DFT results

CNNb2Ta2 in P3m1, +2% biaxial strain in the (11-20) plane, other dimensions held
functional: r²SCAN
density of electronic states g(E) within roughly 0.2 eV on either side of the Fermi level: 0.394 states/eV per atom
energy difference ΔE with respect to the unstrained lattice: 20.16 meV per atom
mean in-plane stress (negative in compression): 11.14 GPa

YRhPtZn in F-43m
functional: HSE
formation energy: -0.9 eV atom⁻¹

Al3AsN2 in P3m1
functional: AM05
volume: 14 Å^3/atom

Ir2PbSc in Fm-3m
functional: rMS-RPBEl
total magnetic moment per atom: 0.2 μB per atom

BiNa2O4Y in P2/m
functional: r²SCAN
wavenumber of the lowest-lying optical phonon at the Brillouin zone centre (negative if imaginary): 35.42 1/cm
⟨ε∞⟩: 4.183
long-wavelength index of refraction (isotropic average): 2.045

Ga3S2SbSe4 in Cm
functional: r²SCAN
hole effective mass mh* harmonically averaged over directions: 0.917 mₑ
ω_max(Γ) of the simulation cell: 341.3 1/cm

F6PbPd in R-3, -1% biaxial strain in the (0001) plane
functional: HSE
remark: doubtful: it relaxed to a cell whose proportions differ from the given one's by over 8%
calculated minimum direct band gap: 3.698 eV
energy difference ΔE with respect to the unstrained lattice: 0.074 meV per atom
mean in-plane stress (negative in compression): -0.064 GPa

AgAl2ISe3 in Cm
functional: MACE-MPA-0 (machine-learned potential)
incompressibility: 30 GPa